DFT (LDA) gives LiNbO3-type ZnGeO₃ a cell volume per atom of 9.3 Å³/atom.